First-principles data

[HSE] SnBiSbSe4, sheet (remark: doubtful): E_vac − E_VBM = 5.61 eV
[GGA-PBEsol] ZrWO5 in #31, +2.4% (010) biaxial strain: directionally averaged hole effective mass (harmonic mean) = 2.647 m_e, strain energy = 16.77 meV atom⁻¹, avg. in-plane stress (+ = tension) = 7.415 GPa
[LDA] Si4C in Imma: volume = 16.2 A^3/atom
[PET-OMat-S (machine-learned potential)] Ti4Nb4Si5Ge3 in #6, uniaxial [100] strain of -1.5%: volume = 16.0 A^3/atom
[BLYP+U] MnTe in #36: net magnetic moment μ = 0.00 Bohr magnetons per atom
[r²SCAN] Li2AuSn in #216: D(E) averaged from about 0.2 eV below to about 0.2 eV above EF = 0.244 states/eV per atom, mean Fermi velocity ⟨vF⟩ = 10.88 10⁵ m/s
[r²SCAN] HfSiC2 in #160 (remark: doubtful): directionally averaged hole effective mass (harmonic mean) = 1.092 m_e
[GGA-PBE] MnNiTi2O6 in #146: lattice constant a = 5.096 Å, cell parameter along the c axis = 14.08 Å, ρ_calc = 4.804 g/cm3, mean NN distance = 1.924 Å, shortest Ni–X distance (X in the first shell) = 2.074 Å, longest Ni–X distance (X = first-shell neighbor) = 2.121 Å